Ru (0001), bare, tetrakis(dimethylamido)hafnium adsorbed on a full inhibitor layer of diethyl sulfide (bound by Et2S → C2H5S* + C2H5*; 2.5 per nm²), less one molecule per cell,, 1.57 nm² surface unit cell, gas-phase pressure of 10 Pa
functional: transition-state theory on r2SCAN+rVV10
remark: not checked against measurements; with estimated vibrations
log10 θ_eq of the intact molecule at 250 °C, neglecting reactions: -3.9

amorphous Al2O3 with 7.2 OH per nm², MoO2Cl2 adsorbed on a full inhibitor layer of chlorotrimethylsilane (bound by SiMe3Cl + H* → SiC3H9* + HCl; 2.7 per nm²), 1.11 nm² cell, gas at 10 Pa
functional: transition-state theory on HSE06-D3(BJ)//r2SCAN+rVV10
remark: not checked against measurements; one patch of a glass that a learned potential made; the slab has a lower form; with estimated vibrations
log10 θ_eq of the intact molecule at 400 °C, neglecting reactions: -8.7

a-SiO2 with a surface OH coverage of 4.1 per nm², Si(NCO)4 adsorbed, 1.45 nm² surface unit cell, gas-phase pressure of 10 Pa
functional: transition-state theory on ωB97M-V//r2SCAN+rVV10
remark: not checked against measurements; one patch of a glass that a learned potential made; the reference surface relaxed to a lower form; the slab has a lower form
log10 θ_eq of the intact molecule at 250 °C, neglecting reactions: -5.2

β-phase Si3N4(0001) covered by 6.0 OH and 6.0 NH per nm², trichloro(cyclopentadienyl)hafnium adsorbed, 1.50 nm² surface unit cell, gas-phase pressure of 10 Pa
functional: transition-state theory on rev-vdW-DF2//r2SCAN+rVV10
remark: not checked against measurements; includes a surface proton's move; the slab has a lower form
log10 θ_eq of the intact molecule at 250 °C, neglecting reactions: -6.2

W (110), bare, tetrakis(dimethylamido)hafnium adsorbed on a full inhibitor layer of butanoic acid (bound by nPrCOOH → C4H7O* + O* + ½ H2; 4.0 per nm²), less one molecule per cell,, 1.48 nm² surface unit cell, gas-phase pressure of 10 Pa
functional: transition-state theory on optB88-vdW//r2SCAN+rVV10
remark: not checked against measurements; with estimated vibrations
log10 θ_eq of the intact molecule at 250 °C, neglecting reactions: -1.5

a-HfO2 with a surface OH coverage of 6.7 per nm², tetrakis(tert-butoxo)hafnium adsorbed, 2.39 nm² surface unit cell, gas-phase pressure of 10 Pa
functional: transition-state theory on ωB97M-V//r2SCAN+rVV10
remark: not checked against measurements; one patch of a glass that a learned potential made
log10 θ_eq of the intact molecule at 250 °C, neglecting reactions: 0.0